We ran r²SCAN on the He interstitial in Zr4N3 in C2/m and found that its binding energy E_b of one inserted He atom is -2.76 eV, its partial atomic volume of a single added He atom is 4.9 Å^3 and its change in the cell's net magnetic moment due to a single helium interstitial is 0.00 Bohr magnetons. When the He interstitial in HfZr2C2 in C2/c is calculated with r²SCAN, the binding energy E_b of one inserted He atom is -2.33 eV, the partial atomic volume of a single added He atom is 4.1 Å^3 and the change in the cell's net magnetic moment due to a single helium interstitial is 0.00 Bohr magnetons. We ran r²SCAN on the He interstitial in Y4ZrN5 in I4/m and found that its binding energy E_b of one inserted He atom is -2.48 eV, its partial atomic volume of a single added He atom is 4.7 Å^3 and its change in the cell's net magnetic moment due to a single helium interstitial is 0.00 Bohr magnetons. We ran r²SCAN on the He interstitial in TaMo4 in I4/mmm (remark: in a cell of 20 atoms) and found that its binding energy E_b of one inserted He atom is -4.99 eV and its partial atomic volume of a single added He atom is 6.3 Å^3. We ran r²SCAN+rVV10 on the He interstitial in InSnSb in P3m1 and found that its binding energy E_b of one inserted He atom is -1.02 eV, its partial atomic volume of a single added He atom is 11.2 Å^3 and its change in the cell's net magnetic moment due to a single helium interstitial is 0.00 Bohr magnetons. We ran r²SCAN on the He interstitial in NbIrGe in Pnma (remark: in a cell of 24 atoms) and found that its binding energy E_b of one inserted He atom is -3.82 eV and its partial atomic volume of a single added He atom is 7.0 Å^3. When the He interstitial in V3N2 in R-3c is calculated with r²SCAN, the binding energy E_b of one inserted He atom is -3.99 eV, the partial atomic volume of a single added He atom is 4.4 Å^3 and the change in the cell's net magnetic moment due to a single helium interstitial is 0.91 Bohr magnetons. We ran r²SCAN on the He interstitial in orthorhombic Ag3Sn and found that its binding energy E_b of one inserted He atom is -2.46 eV, its partial atomic volume of a single added He atom is 19.0 Å^3 and its change in the cell's net magnetic moment due to a single helium interstitial is 0.00 Bohr magnetons. When the He interstitial in Hf5Al3N in P63/mcm is calculated with r²SCAN, the binding energy E_b of one inserted He atom is -2.67 eV, the partial atomic volume of a single added He atom is 4.7 Å^3 and the change in the cell's net magnetic moment due to a single helium interstitial is 0.00 Bohr magnetons. We ran r²SCAN on interstitial He in CoP in Pnma and found that its binding energy E_b of one inserted He atom is -4.00 eV, its partial atomic volume of a single added He atom is 7.3 Å^3 and its change in the cell's net magnetic moment due to a single helium interstitial is 0.08 Bohr magnetons. We ran r²SCAN on the He interstitial in Ta5Al3C in P63/mcm and found that its binding energy E_b of one inserted He atom is -4.41 eV, its partial atomic volume of a single added He atom is 6.5 Å^3 and its change in the cell's net magnetic moment due to a single helium interstitial is 0.00 Bohr magnetons. When the He interstitial in Nb4N5 in I4/m is calculated with r²SCAN, the binding energy E_b of one inserted He atom is -1.06 eV, the partial atomic volume of a single added He atom is 1.8 Å^3 and the change in the cell's net magnetic moment due to a single helium interstitial is 0.00 Bohr magnetons.